Simulation summary

Q: What does transition-state theory on optB88-vdW//r²SCAN+rVV10 give for benzaldehyde adsorbed on methyl-functionalized amorphous SiO₂ (model of SiOCH) with 2.8 Si-CH₃/nm² and 1.4 OH/nm² (surface cell area 1.45 nm²) (remark: not checked against measurements; a lower, reacted state exists; one patch of a glass that a learned potential made; the slab may have a lower form)?
A: The Arrhenius activation energy of molecular desorption (250 °C) is 0.90 eV, the log10 of the rate constant of molecular desorption in s⁻¹ (150 °C) is 6.9, the log10 of the rate constant of molecular desorption in s⁻¹ (250 °C) is 8.9, the log10 of the rate constant of molecular desorption in s⁻¹ (350 °C) is 10.3 and the log10 of the rate constant of molecular desorption in s⁻¹ (450 °C) is 11.3.